DFT results

## ordered BeBr$_{0.5}$Cl$_{1.5}$ (Cm)
DFT (LDA) results
remark: doubtful: it includes the strain energy of another functional's geometry
alloy formation enthalpy from the Ibam parent compounds BeCl$_{2}$ and BeBr$_{2}$: 4.879 meV per atom